Simulation summary

crystal, symmetry, system, method, remark, result
zinc monoxide, P6₃mc, "substitutional Hg on the Zn site at a mixed-type threading dislocation with b = a + c, b = 1/3⟨11-23⟩, line direction [0001], slip plane (1-100), lowest-energy core found, one defect every 10.4 Å along the line", HSE06 on r2SCAN geometries, the same calculation in r2SCAN missed its lab check in Si; may not be converged with the cell's size, "defect–dislocation binding energy for q = 0, positive for attraction 0.80 eV"
gallium monophosphide, F-43m, "O substituting for P at the P core of a 30° Shockley partial, Burgers vector 1/6⟨112⟩, line along ⟨110⟩, glide plane (111), core structure: glide set, with its core atoms paired along the line, one defect per 15.4 Å of line", r2SCAN meta-GGA, "this method missed its lab check in Si; includes the potential of a charged line, which depends on the cell", "E_b to the dislocation (E_b > 0 attractive), E_F − E_VBM = 0.29 eV 0.90 eV; E_b to the dislocation (E_b > 0 attractive), E_F − E_VBM = 1 eV 2.32 eV"
gold, Fm-3m, "S interstitial at the 60° 1/2⟨110⟩ dislocation, b = 1/2⟨110⟩, line direction ⟨110⟩, slip plane (111), defect spacing of 8.7 Å along the line", GGA-PBEsol, the same calculation in r2SCAN missed its lab check in other metals, "segregation energy to the dislocation, sign chosen so that positive means attraction 1.64 eV"
elemental silicon, Fd-3m, "interstitial S at the perfect screw dislocation, Burgers vector 1/2⟨110⟩, line along ⟨110⟩, core structure: glide set, reconstructed with a double period, one defect per 15.4 Å of line", HSE06 on r2SCAN geometries, the same calculation in r2SCAN missed its lab check, "E_b to the dislocation (E_b > 0 attractive), E_F − E_VBM = 0.22 eV 2.91 eV; E_b to the dislocation (E_b > 0 attractive), E_F − E_VBM = 0.95 eV 2.91 eV"
indium monophosphide, F-43m, "nitrogen on the phosphorus sublattice at the In-core 90° Shockley partial dislocation, Burgers vector 1/6⟨112⟩, line along ⟨110⟩, glide plane (111), core structure: glide set, with the double-period reconstruction, one defect per 16.7 Å of line", dielectric-dependent r2SCAN hybrid on r2SCAN geometries, the same calculation in r2SCAN missed its lab check in Si, "defect–dislocation binding energy for q = 0, positive for attraction 0.46 eV"
carborundum, P6₃mc, "Ni interstitial at the C core of the vacancy-type Frank partial, 4H, 1/4[0001] Burgers vector, ⟨11-20⟩ line, (0001) fault, lowest core configuration found, one defect per 12.3 Å of dislocation line", dielectric-dependent r2SCAN hybrid on r2SCAN geometries, "the same calculation in r2SCAN missed its lab check in Si; the clean core has a lower form, which was corrected for; the core shifts or is rebuilt, so it depends on the defects' spacing", "defect–dislocation binding energy for q = 0, positive for attraction 3.74 eV"
cadmium(II) telluride, F-43m, "Te vacancy at the Cd-core 30° Shockley partial, Burgers vector 1/6⟨112⟩, line along ⟨110⟩, glide plane (111), core structure: glide set, unreconstructed, one defect per 18.5 Å of line", r2SCAN meta-GGA, this method missed its lab check in Si, "E_b to the dislocation (E_b > 0 attractive), E_F − E_VBM = 0.36 eV -0.12 eV; E_b to the dislocation (E_b > 0 attractive), E_F − E_VBM = 1.12 eV 0.96 eV"
carbon, Fd-3m, "90° Shockley partial dislocation with an B interstitial, Burgers vector 1/6⟨112⟩, line along ⟨110⟩, glide plane (111), core structure: glide set, with the double-period reconstruction, one defect per 10.1 Å of line", dielectric-dependent r2SCAN hybrid on r2SCAN geometries, the same calculation in r2SCAN missed its lab check in Si, "defect–dislocation binding energy at midgap E_F, q = 0 at the core and q = -1 in the bulk, positive for attraction 7.10 eV"
gallium(III) antimonide, F-43m, "H interstitial at the Sb-core 90° Shockley partial dislocation, Burgers vector 1/6⟨112⟩, line along ⟨110⟩, glide plane (111), core structure: glide set, with the double-period reconstruction, one defect per 17.3 Å of line", r2SCAN meta-GGA, "this method missed its lab check in Si; includes the potential of a charged line, which depends on the cell", "defect–dislocation binding energy at midgap E_F, q = -1 at the core and q = +1 in the bulk, positive for attraction 0.99 eV; defect–dislocation binding energy for q = -1, positive for attraction 1.19 eV"
elemental rhodium, Fm-3m, "Hf_Rh at the 1/2⟨110⟩ edge dislocation, b = 1/2⟨110⟩, line direction ⟨112⟩, slip plane (111), defect spacing of 9.3 Å along the line", r2SCAN on PBEsol geometries, this method missed its lab check in other metals, "segregation energy to the dislocation, sign chosen so that positive means attraction 0.65 eV"
wolfram, Im-3m, "substitutional Re (W site) at the 1/2⟨111⟩ dislocation of screw character, 1/2⟨111⟩ dislocation, line along ⟨111⟩, one defect every 8.2 Å along the dislocation", GGA-PBEsol, the same calculation in r2SCAN missed its lab check, "segregation energy to the dislocation, sign chosen so that positive means attraction 0.24 eV"
molybdenum, Im-3m, "Ta substituting for Mo at a ⟨100⟩ edge dislocation, ⟨100⟩(011) slip system, dislocation line along ⟨011⟩, one defect every 8.9 Å along the dislocation", GGA-PBEsol, the same calculation in r2SCAN missed its lab check in other metals, "segregation energy to the dislocation, sign chosen so that positive means attraction 0.23 eV"
gallium monoarsenide, F-43m, "Be_Ga at the Ga core of the vacancy-type Frank partial dislocation, Burgers vector b = 1/3⟨111⟩, dislocation line ∥ ⟨110⟩, stacking fault plane (111), most stable core found, defect spacing along the line 16.0 Å", dielectric-dependent r2SCAN hybrid on r2SCAN geometries, "the same calculation in r2SCAN missed its lab check in Si; includes the potential of a charged line, which depends on the cell", "defect–dislocation binding energy for q = -1, positive for attraction 0.15 eV"
elemental tantalum, Im-3m, "substitutional Sn on the Ta site at the 1/2⟨111⟩ 71° mixed dislocation, b = 1/2⟨111⟩, line direction ⟨111⟩, slip plane (110), defect spacing of 8.5 Å along the line", r2SCAN on PBEsol geometries, this method missed its lab check, "segregation energy to the dislocation, sign chosen so that positive means attraction 0.06 eV"
Ag, Fm-3m, "Fe on Ag's site at the 1/2⟨110⟩ edge dislocation, Burgers vector 1/2⟨110⟩, line along ⟨112⟩, glide plane (111), one defect per 9.9 Å of line", r2SCAN on PBEsol geometries, this method missed its lab check, "segregation energy to the dislocation, sign chosen so that positive means attraction 0.05 eV"
gallium mononitride, P6₃mc, "Co_Ga at the perfect basal screw dislocation, Burgers vector 1/3⟨11-20⟩, line along ⟨11-20⟩, core structure: shuffle set, in the middle of a six-membered ring, one defect per 12.7 Å of line", dielectric-dependent r2SCAN hybrid on r2SCAN geometries, the same calculation in r2SCAN missed its lab check in Si, "defect–dislocation binding energy for q = -1, positive for attraction 0.71 eV"